Simulation summary

We ran HSE06 with independent particles on Ca2SnSe4 (calcium tin selenide) (Cmmm) (wavelength: 589) and found that its electronic permittivity by independent particles on HSE06's bands is 6.00. We ran HSE06 with independent particles on AgAlTeSe (I212121) (wavelength: 589) and found that its electronic permittivity by independent particles on HSE06's bands is 6.32.